N6Ta5Ti (#44) by GGA-PBEsol => bulk modulus B_0 321 GPa
Cu7Ge (#225) by PET-OMat-S (machine-learned potential) => bulk modulus B_0 124 GPa
double perovskite Ba2BiErO6 by MACE-MPA-0 (machine-learned potential) => bulk modulus B_0 109 GPa
PdSi2Ti2 (#71) by PET-OMAD-S (machine-learned potential) => bulk modulus B_0 151 GPa
CSbTi2 (#166) by PET-OMat-S (machine-learned potential) => bulk modulus B_0 124 GPa
Ir6TiW (#123) by PET-OMat-S (machine-learned potential) => bulk modulus B_0 324 GPa
S2Se2SnV (#164) by HSE06+D3(BJ) => bulk modulus B_0 50 GPa
CrMgTi2 (#123) by GGA-PBEsol => bulk modulus B_0 90 GPa